First-principles data

compound	space group	system	functional	remark	result
Sn₅Ge₇	P3	applied [0001]–[112̄0] shear of +2.4%	GFN1-xTB (tight binding)	-	strain-induced change in total energy 1.040 meV atom⁻¹; shear stress τ 0.498 GPa
CdH2O2	P-3m1	+1.5% uniaxial strain along [11-20]	r2SCAN+rVV10	-	strain-induced change in total energy 0.520 meV atom⁻¹; uniaxial tensile stress (negative in compression) 1.312 GPa
PbSiCl₆	C2	[100] axis strained by +2.4%, remaining dimensions unchanged	MACE-MPA-0+D3(BJ) (machine-learned potential)	-	strain-induced change in total energy 1.081 meV atom⁻¹; uniaxial tensile stress (negative in compression) 0.489 GPa
Ga2NAs	P-4m2	+0.75% shear strain between [001] and [110]	PET-OMat-S (machine-learned potential)	-	strain-induced change in total energy 0.122 meV atom⁻¹; shear stress τ 0.369 GPa
ordered In₀.₅GaAl₀.₅O₃	Cm	[010] axis strained by +3%, remaining dimensions unchanged	r2SCAN	doubtful: it includes the strain energy of another functional's geometry	strain-induced change in total energy 10.95 meV atom⁻¹
ordered CsCl₀.₅Br₀.₅	P4mm	-1.5% (001) biaxial strain	PBE	-	strain-induced change in total energy 2.342 meV atom⁻¹; avg. in-plane stress (+ = tension) -0.519 GPa
ordered Sn₀.₀₆₂₅Ge₀.₀₆₂₅Si₀.₈₇₅	P4̄2m	+3% [001] uniaxial strain	r2SCAN	-	strain-induced change in total energy 7.581 meV atom⁻¹; uniaxial tensile stress (negative in compression) 3.906 GPa
TiWAs₂	Imm2	+0.5% (010) biaxial strain	optB88-vdW	-	strain-induced change in total energy 0.573 meV atom⁻¹; avg. in-plane stress (+ = tension) 1.141 GPa
SnHgSe₂	Cm	-0.5% (001) biaxial strain	PBE+D3(BJ)	-	strain-induced change in total energy 0.201 meV atom⁻¹; avg. in-plane stress (+ = tension) -0.254 GPa
Ge3Si3N8	P-6	+3% uniaxial strain along [0001], other dimensions held	PET-OMat-S (machine-learned potential)	-	strain-induced change in total energy 13.80 meV atom⁻¹; uniaxial tensile stress (negative in compression) 12.34 GPa
Cu2ZnSnS4	I-4	+3% biaxial strain in the (001) plane	PBE	-	strain-induced change in total energy 8.263 meV atom⁻¹; avg. in-plane stress (+ = tension) 2.186 GPa
LaPdGa6	P4/mmm	-2.4% biaxial strain in the (110) plane	PET-OMAD-S (machine-learned potential)	-	strain-induced change in total energy 5.931 meV atom⁻¹; avg. in-plane stress (+ = tension) -2.058 GPa
β-Si3N4	P63/m	+0.8% biaxial strain in the (11-20) plane	GFN1-xTB (tight binding)	-	strain-induced change in total energy 1.554 meV atom⁻¹; avg. in-plane stress (+ = tension) 2.728 GPa
Sc3GaAlN5	I4mm	-0.75% biaxial strain in the (001) plane	MACE-MPA-0+D3(BJ) (machine-learned potential)	-	strain-induced change in total energy 1.496 meV atom⁻¹; avg. in-plane stress (+ = tension) -3.085 GPa
zinc-blende GaSb	F-43m	+1.5% uniaxial strain along [111]	rev-vdW-DF2	-	strain-induced change in total energy 1.846 meV atom⁻¹; uniaxial tensile stress (negative in compression) 1.224 GPa
MgZnSiO₄	I2₁2₁2₁	applied [010]–[100] shear of +1.5%	PBEsol	-	strain-induced change in total energy 0.493 meV atom⁻¹; shear stress τ 0.938 GPa
tausonite (strontium titanium oxide)	-	-2% (111) biaxial strain	rigid-ion Morse (force field)	-	strain-induced change in total energy 12.02 meV atom⁻¹; avg. in-plane stress (+ = tension) -8.263 GPa
ordered Mg₀.₆Zn₀.₄O	R3̄m	applied [11̄00]–[112̄0] shear of +1.12%	vdW-DF2	-	strain-induced change in total energy 0.330 meV atom⁻¹; shear stress τ 0.966 GPa
BiScO₃ (bismuth scandium oxide)	R3c	-1% (0001) biaxial strain	PBE	-	strain-induced change in total energy 2.455 meV atom⁻¹; avg. in-plane stress (+ = tension) -2.841 GPa
AlCu	R3̄m	-0.5% (101̄0) biaxial strain	CHGNet 0.3.0 (machine-learned potential)	-	strain-induced change in total energy 0.268 meV atom⁻¹; avg. in-plane stress (+ = tension) -0.572 GPa
MgNiFe₄O₈	R3m	applied [112̄0]–[0001] shear of +1.12%	rigid-ion Morse (force field)	-	strain-induced change in total energy 0.219 meV atom⁻¹; shear stress τ 0.610 GPa
ordered W₀.₅Mo₀.₅Se₁.₅Te₀.₅	P3m1	-1.5% [11̄00] uniaxial strain	SevenNet-l3i5+D3(BJ) (machine-learned potential)	-	strain-induced change in total energy 1.369 meV atom⁻¹; uniaxial tensile stress (negative in compression) -1.379 GPa
LaH2F	P6/mmm	+1.6% uniaxial strain along [11-20]	LDA	-	strain-induced change in total energy 1.434 meV atom⁻¹; uniaxial tensile stress (negative in compression) 1.711 GPa
HfZr₂SiO₈	I4̄	applied [001]–[100] shear of +3%	MACE-MPA-0 (machine-learned potential)	-	strain-induced change in total energy 0.016 meV atom⁻¹; shear stress τ 0.076 GPa